DFT results

[WC] Mn2VPO7 [Cm] (remark: doubtful: it includes the strain energy of another functional's geometry): mixing enthalpy with respect to C2/m Mn2V2O7 and C2/m Mn2P2O7 = -20.14 meV per atom